Computed values

| Crystal | Case | Method | Remark | one third of the trace of the optical dielectric tensor |
|---|---|---|---|---|
| tetragonal (P42/nmc) Hf0.5Zr0.5O2 with Ga on 3.12% of the cation sites, Sc on 3.12% of the cation sites and compensating vacancies on 1.56% of the O sites | stress-free, one quasi-random Hf15Zr15GaScO63 cell | PBEsol | not checked against measurements; the tetragonal cell is distorted, and is tetragonal only on average | 5.30 |
| tetragonal (P42/nmc) Hf₀.₅Zr₀.₅O₂ co-doped with 6.25 at.% La and 3.12 at.% W (cation basis) | stress-free, Zr₁₅Hf₁₄La₂WO₆₄ SQS supercell, one configuration | PBEsol | not checked against measurements; the tetragonal cell is distorted, and is tetragonal only on average | 5.40 |
| polar orthorhombic (Pca21) HfO2 with Al on 6.25% of the cation sites, Gd on 6.25% of the cation sites and compensating vacancies on 3.12% of the O sites | stress-free, one quasi-random Hf28Al2Gd2O62 cell | HSE06 | not checked against measurements; the polar phase is strongly distorted; the cell is held, and may deform if free | 4.28 |
| monoclinic (P21/c) HfO2 with Ca on 3.12% of the cation sites and Ta on 6.25% of the cation sites | stress-free, one quasi-random Hf29Ta2CaO64 cell | HSE06 | not checked against measurements | 4.29 |
| barium-doped tetragonal Hf₀.₅Zr₀.₅O₂ (space group P42/nmc) with Ba on 6.25% of its cation sites and compensating vacancies on 3.12% of its O sites | polar-phase (001) in-plane lattice, ε∥ = 0%, this phase in its lowest-energy epitaxial orientation, single quasirandom Hf₁₅Zr₁₅Ba₂O₆₂ supercell | r2SCAN+rVV10 | not checked against measurements; the tetragonal cell is distorted, and is tetragonal only on average | 4.82 |
| P21/c monoclinic phase of ZrO₂ with Ge dopants on 6.25% of cation sites and Sn co-dopants on 6.25% | stress-free, Zr₂₈Ge₂Sn₂O₆₄ SQS supercell, one configuration | HSE06 | not checked against measurements | 4.46 |
| P21/c monoclinic phase of HfO₂ with Ba dopants on 3.12% of cation sites and Mo co-dopants on 3.12% | stress-free, Hf₃₀BaMoO₆₄ SQS supercell, one configuration | LDA | not checked against measurements | 5.21 |
| polar orthorhombic (Pca21) Hf0.5Zr0.5O2 with Al on 3.12% of the cation sites, Gd on 3.12% of the cation sites and compensating vacancies on 1.56% of the O sites | stress-free, one quasi-random Hf15Zr15AlGdO63 cell | HSE06 | not checked against measurements | 4.45 |
| Sc,H-codoped monoclinic HfO₂ (P21/c) with Sc on 6.25% of cation sites and H on 3.12% of anion sites | stress-free, Hf₃₀Sc₂O₆₂H₂ SQS supercell, one configuration | PBEsol | not checked against measurements | 4.95 |
| P21/c monoclinic phase of Hf₀.₅Zr₀.₅O₂ with La dopants on 3.12% of cation sites and P co-dopants on 3.12% | stress-free, Hf₁₅Zr₁₅LaPO₆₄ SQS supercell, one configuration | LDA | not checked against measurements | 5.07 |
| polar orthorhombic (space group No. 29) HfO₂ co-substituted with La (12.5% of cation sites) and Si (6.25% of cation sites) plus compensating O-site vacancies (3.12% of O sites) | stress-free, Hf₂₆La₄Si₂O₆₂ SQS supercell, one configuration | LDA | not checked against measurements | 4.97 |
| Pca2₁ Hf₀.₅Zr₀.₅O₂ with Sc on 12.5% and W on 6.25% of the cation sites | stress-free, Hf₁₃Zr₁₃Sc₄W₂O₆₄ SQS supercell, one configuration | LDA | not checked against measurements | 5.49 |
| holmium-doped tetragonal ZrO₂ (space group P42/nmc) with Ho on 12.5% of its cation sites and compensating vacancies on 3.12% of its O sites | stress-free, Zr₂₈Ho₄O₆₂ SQS supercell, one configuration | HSE06 | not checked against measurements | 4.60 |
| polar Pca2₁ phase of HfO₂ with 18.8 cat.% Eu and compensating vacancies on 4.69% of O sites | stress-free, Hf₂₆Eu₆O₆₁ SQS supercell, one configuration | LDA | not checked against measurements; the polar phase is strongly distorted; a more distorted form of the stress-free polar phase is lower | 4.99 |
| polar orthorhombic (space group No. 29) ZrO₂ co-substituted with Y (3.12% of cation sites) and Gd (3.12% of cation sites) plus compensating O-site vacancies (1.56% of O sites) | stress-free, Zr₃₀YGdO₆₃ SQS supercell, one configuration | r2SCAN | not checked against measurements | 4.96 |
| scandium-doped tetragonal Hf₀.₂₅Zr₀.₇₅O₂ (space group P42/nmc) with Sc on 12.5% of its cation sites and compensating vacancies on 3.12% of its O sites | stress-free, Zr₂₁Hf₇Sc₄O₆₂ SQS supercell, one configuration | r2SCAN+rVV10 | not checked against measurements | 4.96 |
| Sc,H-codoped monoclinic Hf₀.₅Zr₀.₅O₂ (P21/c) with Sc on 3.12% of cation sites and H on 1.56% of anion sites | stress-free, Zr₁₆Hf₁₅ScO₆₃H SQS supercell, one configuration | PBEsol | not checked against measurements | 5.13 |